Simulation summary

crystal  space group  system  functional  remark  result
third intermediate in the aqueous cleavage of the Ge-O bond of Ge(OH)3-OSiH3 (a cluster model of SiGe's oxide) by water  -  6 further explicit waters, in pure water, associative path; at this point: adduct  B3LYP-D4/C-PCM  -  Ge-O distance (bond to the leaving group) 2.067 Å
OH-covered amorphous Al<sub>2</sub>O<sub>3</sub> (7.2 nm⁻²)  -  etch step *Al + *OH + HF(g) → *Al-F + H2O(g) (HF turning OH into H2O), surface area of 1.11 nm² per cell  RPBE//r2SCAN+rVV10  not checked against measurements; a barrierless path may exist; a better way to the gas may need less; one patch of a glass that a learned potential made; other bonds change too; the surface is metastable, as it has a lower form  overall barrier (largest rise from any state to a later one, desorption included) 1.09 eV
CO on unpassivated NiO(100)  -  associative (non-dissociative) adsorption at 0.73 nm⁻²  HSE06-D3//r2SCAN+rVV10  not checked against measurements; no Hubbard U  adsorption energy (negative if bound) -0.52 eV
Al-site Mg at the [1-10] symmetric tilt Σ3 (112) grain boundary in CsCl-type IrAl  -  replacing Al at the most compressed boundary site, coverage of one solute atom per 0.88 nm²  r2SCAN  not checked against measurements  segregation energy from a substitutional site in bulk IrAl (negative if bound) 0.25 eV
wurtzite zinc oxide  P6<sub>3</sub>mc  substitutional rhenium impurity at the zinc site (Re<sub>Zn</sub>), charge +3, spin 1, about C3v symmetry, nucleus: Re with 5 O at 1.86 to 2.10 Å, part of the defect and with the most spin  DD-PBE0 on HSE06 geometries  -  net spin on the atom (in its Voronoi cell) 1.467 electrons
Si-N bond scission by aqueous HF in Si(OH)<sub>3</sub>-NHSiH<sub>3</sub> (a model cluster for Si3N4)  -  no additional explicit H2O molecules, 1 mol/L etchant, associative route  ωB97M-V/C-PCM//B3LYP-D4  this method missed its lab check; ωB97M-V's Si-N barriers are far below those from measured etch rates  Gibbs energy barrier at 25 °C (largest rise from the reactants or any minimum reached first) 53.7 kJ/mol; log10 of the Eyring rate per bond in s⁻¹ (25 °C, 1 mol/L of etchant) 3.4
in-plane diffusion of the Cu interstitial within the (10-13) twin boundary in WC-type TaN  -  -  RPBE  not checked against measurements; a path might leave an antisite behind  migration barrier in the easiest direction minus the bulk's -2.39 eV; migration barrier in the easiest direction minus the bulk's, plus the segregation energy -7.65 eV
O vacancy near the amorphous SiO<sub>2</sub>/β-Ga<sub>2</sub>O<sub>3</sub>(-201) interface  -  6.1 Å into the β-Ga2O3 from interface 1, total charge 0, reaction: the O vacancy + H2 → 2 H on its cations  HSE06 + transition-state theory with a kT/h prefactor  one path at one site in one model; the H2 is bound to the site; not checked against measurements  log10 of the zero-point-corrected reverse rate per second (at 125 °C) -8.1; log10 of the zero-point-corrected reverse rate per second (at 400 °C) 0.7